First-principles data

With MS1, we obtain for Nb2MgCa3N6 (P1) a mixing enthalpy with respect to C2/c Ca2NbN3 and C2/c Mg2NbN3 of 19.99 meV atom⁻¹.